DFT results

Crystal, Space group, Case, Functional, Remark, Result
3C-SiC, No. 216, "Co on the Si site, 3C polytype, charge -2, spin 3/2, about Td symmetry, nucleus: Co with 4 C at 2.02 Å, part of the defect and with the most spin", r2SCAN on HSE06 geometries, not checked against measurements, quadrupolar coupling constant CQ of ⁵⁹Co 0.00 MHz
rutile TiO2, P42/mnm, "Co on Ti's site, charge -1, spin 2, about D2h symmetry, nucleus: Co with 6 O at 1.97 to 2.01 Å, part of the defect and with the most spin", DD-PBE0 on HSE06 geometries, not checked against measurements; the ground state is unsure, quadrupolar coupling constant CQ of ⁵⁹Co 207 MHz
w-AlN, -, "Co on the Al site, charge +1, spin 5/2, about C3v symmetry, nucleus: Co with 4 N at 1.90 Å, part of the defect and with the most spin", HSE, not checked against measurements, quadrupolar coupling constant CQ of ⁵⁹Co 13.7 MHz; asymmetry parameter of the electric-field-gradient (EFG) tensor 0.00
ordered Hf0.5Zr0.5O2, No. 7, "Co on the Hf site, polar orthorhombic phase, Hf and Zr in alternate (001) planes, charge -3, spin 1, about C1 symmetry, nucleus: Co with 3 O at 2.02 to 2.09 Å, part of the defect and with the most spin", PBEsol on HSE06 geometries, not checked against measurements, quadrupolar coupling constant CQ of ⁵⁹Co 41.4 MHz